PBEsol predicts that Sc<sub>4</sub>Li<sub>3</sub>Zn (P4/mmm) has an E<sub>f</sub> of 0.07 eV/atom.

MACE-MPA-0 (machine-learned potential) predicts that Nb2Ru3Co (R-3m) has a bulk modulus B<sub>0</sub> of 235 GPa.

r2SCAN gives LuAl<sub>2</sub>CNO (R-3m) a volume per atom of 11.8 Å^3/atom.

PET-OMat-S (machine-learned potential) gives Sr<sub>4</sub>Se<sub>3</sub> (R-3m) a frequency of the lowest Γ-point optical mode (negative values denote imaginary frequencies) of 38.78 cm-1.

PBEsol gives CsRbCd<sub>2</sub>Bi<sub>2</sub> (P4mm) an elastic tensor component C<sub>33</sub> of 23.51 GPa, an elastic tensor component C<sub>44</sub> of 6.04 GPa, a ν<sub>VRH</sub> of 0.280, an aggregate compressional wave velocity V<sub>P</sub> of 2.172 km/s, a shear sound speed (polycrystalline) of 1.201 km/s and a Θ<sub>D</sub> (elastic) of 120.1 K.

PBEsol predicts that MgPb<sub>4</sub>SSe<sub>4</sub> (I4/m) has an E<sub>f</sub> of -0.66 eV/atom.

PET-OMat-S (machine-learned potential) predicts that Hf<sub>3</sub>NbO<sub>8</sub> (P-4m2) ((001)-plane biaxial strain: -2.25%) has a volume per atom of 10.8 Å^3/atom.

LDA predicts that TaMo<sub>2</sub>S<sub>3</sub>Se<sub>3</sub> (Cm) ((001)-plane biaxial strain: +1%) has a density of states within about 0.2 eV of the Fermi energy of 0.352 states/eV per atom.

PBEsol predicts that V3Mo2 (R-3m) (+3% uniaxial strain along [11-20]) has a density of states within about 0.2 eV of the Fermi energy of 0.938 states/eV per atom, a strain energy of 5.201 meV/atom and a stress along the uniaxial loading direction (positive for tension) of 3.594 GPa.

r2SCAN gives LiHTe (Pmc2<sub>1</sub>) an E<sub>f</sub> of -0.50 eV/atom.

HSEsol+SOC gives Pd6CuAuIn2 (P-1) a density of states within about 0.4 eV of the Fermi energy of 0.282 states/eV per atom.

PBEsol predicts that Ir3PdNi4 (Pmm2) has a mass per unit volume of 15.33 g/cm^3, a mean distance to the closest neighbouring atom of 2.485 Å, an a-axis lattice constant of 2.645 Å, a unit cell dimension b of 3.625 Å, a length of lattice vector c of 10.37 Å and an avg. NN distance at the Ir site (12 neighbors) of 2.615 Å.